Simulation summary

Sn2S3Se [Imm2], substitutional Te impurity at the Se site, sublattice concentration 1/4 by PET-OMat-S (machine-learned potential) -> substitution energy E_sub 0.53 eV
MgO, (110) film, about 14 Å thick, with Zn for the outermost Mg by DFT (LDA) -> CBM depth below vacuum 4.29 eV
Al3GaSe4 (aluminum gallium selenide), atomically thin sheet by DFT-HSE06 (remark: doubtful) -> IP 6.23 eV
WSTe [R3m], atomically thin sheet, 1L by r²SCAN+D3(BJ) (remark: doubtful) -> CBM depth below vacuum 3.07 eV
Mo3CoB3 (molybdenum cobalt boride) [Cmcm], substitutional Pd impurity at the Co site, sublattice concentration 1/6 by DFT-r2SCAN -> N(E) within ~0.4 eV of EF 0.435 states/eV per atom
In4Te2SeS [P3m1], neutral Te vacancy defect (site 1 of 2), relative to the pure elements, supercell of 32 atoms by PBE+D3(BJ) -> E_f 1.77 eV
intermetallic AgCuSn (001) surface [I4/mmm], t_film = 6.4 Å by DFT (LDA) (remark: doubtful: the k-mesh, or the interpolation on it, may be too coarse) -> vacuum work function 4.42 eV
GdLaO2S [P3m1] by DFT-PBE -> largest on-site spin moment 6.773 μ_B
intermetallic CoAg (11-20) surface [P-6m2], t_film = 8.0 Å by DFT-PBEsol -> surface energy per unit area 1.22 J/m2
Si3CSn2 [Imm2], (010) surface, 5.9 Å film by vdW-DF-cx (remark: doubtful: it includes the strain energy of another functional's geometry) -> surface energy per unit area 1.07 J/m2
intermetallic HfAl, (11-20)-cut slab, roughly 8 Å in thickness, outermost Al sites occupied by Mn by DFT-PBE -> mean NN distance 2.709 angstrom, thickness d from the bottommost to the topmost atom 5.955 angstrom, substituent–host nearest-neighbor distance in the film 2.496 angstrom
intermetallic AgAl (10-10) surface [R-3m], t_film = 5.9 Å by DFT-PBEsol -> theoretical bandgap 0.00 eV
4H diamond (C) [P6_3/mmc], (0001) facet, d_slab = 4.1 Å, hydrogen termination by HSEsol -> theoretical bandgap 3.88 eV [measured: bulk C (phase not stated): band gap 5.47 eV (indirect)]
In2AsSb [P-4m2], neutral Sb vacancy defect, relative to the pure elements, supercell of 32 atoms by SCAN (remark: doubtful: it includes the strain energy of another functional's geometry) -> E_f 2.21 eV
Zr4Hf2CN5 [P3m1], neutral antisite C on the N sublattice (site 2 of 5), 36-site supercell by DFT-PBEsol -> N(E) within ~0.4 eV of EF 0.277 states/eV per atom
Sr2HfSnO6 [I4/m], (100) surface, 8.7 Å film by DFT-PBE -> surface energy per unit area 1.14 J/m2